First-principles data

Crystal; Symmetry; Case; Method; Remark; Result
Sc3TiNiPt; Pmma; 2 + 2 superlattice; TM; doubtful: it includes the strain energy of another functional's geometry; formation energy -0.46 eV per atom
hexagonal YSiGe; P6/mmm; 2/2 superlattice; DFT (PBEsol); -; volume 19.8 Å³ per atom
monoclinic AgLaPdPtAl₂; P2/m; 1/1 superlattice; DFT (PBEsol); -; density of states within about 0.4 eV of the Fermi level 0.516 states/eV per atom
CaYSeS; P4/mmm; 3 + 3 superlattice; DFT (r2SCAN); -; density of states within about 0.4 eV of the Fermi level 0.303 states/eV per atom
trigonal LaAgCdP₂; P3m1; -; PBEsol0; -; calculated band gap 1.80 eV
monoclinic MnGaB; C2/m; -; DFT (r2SCAN); -; "density 7.258 g/cm³; mean distance to the nearest neighbour 1.991 Å; lattice constant a 7.468 Å; lattice constant b 2.929 Å; β of the conventional cell 92.06 °"
ZnCdGa2O5; R3m; 2 + 2 superlattice; DFT (r2SCAN); -; "density 6.226 g/cm³; mean distance to the nearest neighbour 1.994 Å; lattice constant a 3.231 Å; lattice constant c 70.30 Å; mean distance from Cd to its 4 nearest neighbours 2.153 Å; mean distance from Zn to its 4 nearest neighbours 1.975 Å"
Mo3Rh; Pm-3n; -; rMS-RPBEl; -; volume 15.2 Å³ per atom